DFT results

r2SCAN+rVV10 predicts that the etch step (*O)2Si(OH)2 + H2O(g) → (*O)Si(OH)3 + *OH (H2O breaking the Si-O back bond; once the site has reacted with 1 H2O) on amorphous SiO2 with 4.1 OH per nm² (at the Si that starts bonded to O at 1.62, O at 1.63, O at 1.63 and O at 1.64 Å, whose 1.63 Å bond breaks, 1.45 nm² cell) (remark: one patch of a glass that a learned potential made; one site of one small amorphous model; the surface is metastable, as it has a lower form) has a Si-O distance at the transition state (a bond that the reaction forms) of 1.80 Å, a O-H distance at the transition state (a bond that the reaction forms) of 1.31 Å, an oxygen–hydrogen separation in the transition state for the bond that breaks of 1.12 Å, a silicon–oxygen separation in the transition state for the bond that breaks of 1.98 Å and a lower bound for the imaginary wavenumber at the transition state of 710 cm⁻¹. HSE06 gives ZrO2 in the monoclinic P21/c phase, Gd substituting on 3.12% of cation sites and F on 1.56% of anion sites (stress-free, one quasi-random Zr31GdO63F cell) (remark: not checked against measurements) a shortest axis of the pseudocubic unit cell of 5.166 Å, an intermediate pseudocubic lattice parameter of 5.206 Å and a max(apc, bpc, cpc) of 5.336 Å.